First-principles data

When e + TeH(C2H3) → TeH⁻ + C<sub>2</sub>H<sub>3</sub> (dissociative attachment, gas phase) is calculated with B2GP-PLYP-D3(BJ)//ωB97X-D3(BJ) (remark: not checked against measurements), the thermochemical threshold at 0 K is 0.64 eV.

We ran B2GP-PLYP-D3(BJ)//ωB97X-D3(BJ) on the gas-phase ion-pair formation e⁻ + HfCl(NMe2)3 → HfCl(NMe2)2⁺ + NMe2⁻ + e⁻ (remark: not checked against measurements) and found that its thermochemical threshold at 0 K is 9.75 eV.

We ran r2SCAN-D4//ωB97X-D3(BJ) on the gas-phase dissociative ionization e⁻ + RhCp(CO)(py) → Rh(CO)(py) + Cp⁺ + 2 e⁻ (py: pyridine) (remark: not checked against measurements) and found that its thermochemical threshold at 0 K is 11.27 eV.

We ran ωB97M-V//ωB97X-D3(BJ) on the gas-phase dissociative ionization e⁻ + ZrCp2Cl → ZrCpCl + Cp⁺ + 2 e⁻ (remark: not checked against measurements) and found that its thermochemical threshold at 0 K is 12.88 eV.

We ran PBE0-D3(BJ)//ωB97X-D3(BJ) on the gas-phase dissociative electron attachment e⁻ + SeHMe → SeH⁻ + CH3 (remark: not checked against measurements) and found that its thermochemical threshold at 0 K is 0.56 eV.

We ran ωB97M-V//ωB97X-D3(BJ) on the gas-phase dissociative ionization e⁻ + ZnMe(NHMe) → ZnMe + NHMe⁺ (rearranged) + 2 e⁻ (remark: not checked against measurements) and found that its thermochemical threshold at 0 K is 9.19 eV.

We ran r2SCAN-D4//ωB97X-D3(BJ) on the gas-phase dissociative ionization e⁻ + GeHMe2Cl → GeHMeCl + CH3⁺ + 2 e⁻ (remark: not checked against measurements) and found that its thermochemical threshold at 0 K is 13.28 eV.

When the gas-phase dissociative electron attachment e⁻ + IrCl4 → IrCl3⁻ + Cl is calculated with r2SCAN-D4//ωB97X-D3(BJ) (remark: not checked against measurements; a ground state's spin is unsure), the thermochemical threshold at 0 K is -0.47 eV.

When the reaction TaCl<sub>4</sub>(NC<sub>4</sub>H<sub>8</sub>)(g) + e⁻ → TaCl<sub>3</sub>(NC<sub>4</sub>H<sub>8</sub>)(g) + Cl⁻(g) (ligand: pyrrolidino) is calculated with PBE0-D3(BJ)//ωB97X-D3(BJ) (remark: not checked against measurements), the thermochemical threshold at 0 K is 0.37 eV.

We ran ωB97M-V//ωB97X-D3(BJ) on the gas-phase dissociative electron attachment e⁻ + GeMe(CF3) → Ge(CF3)⁻ + CH3 (remark: not checked against measurements) and found that its thermochemical threshold at 0 K is 1.15 eV.

When the gas-phase dissociative electron attachment e⁻ + SiMe2(OSiMe3)2 → SiMe2(OSiMe3) + OSiMe3⁻ (parent molecule: octamethyltrisiloxane) is calculated with r2SCAN-D4//ωB97X-D3(BJ) (remark: not checked against measurements), the thermochemical threshold at 0 K is 2.96 eV.

When the gas-phase dissociative ionization e⁻ + AlH2Et → AlH2⁺ + C2H5 + 2 e⁻ is calculated with r2SCAN-D4//ωB97X-D3(BJ) (remark: not checked against measurements), the thermochemical threshold at 0 K is 10.22 eV.

We ran B2GP-PLYP-D3(BJ)//ωB97X-D3(BJ) on the gas-phase dissociative ionization e⁻ + W(NtBu)2 → W(NtBu) + NtBu⁺ (rearranged) + 2 e⁻ (remark: not checked against measurements; spin-contaminated) and found that its thermochemical threshold at 0 K is 11.72 eV.

We ran B2GP-PLYP-D3(BJ)//ωB97X-D3(BJ) on Cl⁻ formation from gaseous HOCl by electron-induced ion-pair dissociation, leaving OH⁺ (remark: not checked against measurements) and found that its thermochemical threshold at 0 K is 11.62 eV.

When the gas-phase dissociative electron attachment e⁻ + CHF2Br → CF2Br⁻ + H is calculated with PBE0-D3(BJ)//ωB97X-D3(BJ) (remark: not checked against measurements), the thermochemical threshold at 0 K is 2.03 eV.

When I⁻ formation from gaseous SiFClI by electron-induced ion-pair dissociation, leaving SiFCl⁺ is calculated with ωB97M-V//ωB97X-D3(BJ) (remark: not checked against measurements), the thermochemical threshold at 0 K is 8.26 eV.

We ran r2SCAN-D4//ωB97X-D3(BJ) on the reaction WH<sub>2</sub>F(g) + e⁻ → WH<sub>2</sub>(g) + F⁻(g) (remark: not checked against measurements) and found that its thermochemical threshold at 0 K is 2.57 eV.

When the gas-phase dissociative ionization e⁻ + PH2(NEtMe) → PH(NEtMe) + H⁺ + 2 e⁻ is calculated with PBE0-D3(BJ)//ωB97X-D3(BJ) (remark: not checked against measurements), the thermochemical threshold at 0 K is 16.62 eV.

When electron-attachment-induced OH loss from gas-phase Mn(OH)<sub>2</sub> giving Mn(OH)⁻ is calculated with ωB97M-V//ωB97X-D3(BJ) (remark: not checked against measurements), the thermochemical threshold at 0 K is 3.29 eV.

We ran r2SCAN-D4//ωB97X-D3(BJ) on the gas-phase ion-pair formation e⁻ + AcOEt → CH3C(O)OCH2⁺ + CH3⁻ + e⁻ (parent molecule: ethyl acetate) (remark: not checked against measurements) and found that its thermochemical threshold at 0 K is 10.90 eV.

When the gas-phase dissociative electron attachment e⁻ + GaCl2(OH) → GaCl(OH) + Cl⁻ is calculated with r2SCAN-D4//ωB97X-D3(BJ) (remark: not checked against measurements), the thermochemical threshold at 0 K is 0.56 eV.

We ran r2SCAN-D4//ωB97X-D3(BJ) on H atom loss on electron ionization of gaseous HOCH<sub>2</sub>CH<sub>2</sub>OH leaving a rearranged HOCH<sub>2</sub>CH<sub>2</sub>O⁺ cation and 2 free electrons (parent molecule: ethylene glycol) and found that its thermochemical threshold at 0 K is 10.75 eV.

When the gas-phase dissociative ionization e⁻ + InMe(OH) → In(OH) + CH3⁺ + 2 e⁻ is calculated with r2SCAN-D4//ωB97X-D3(BJ) (remark: not checked against measurements), the thermochemical threshold at 0 K is 10.79 eV.

When dissociative ionization of gaseous InI<sub>2</sub> into InI + I⁺ + 2 e⁻ by electron impact is calculated with CCSD(T)//ωB97X-D3(BJ) (remark: not checked against measurements), the thermochemical threshold at 0 K is 11.15 eV.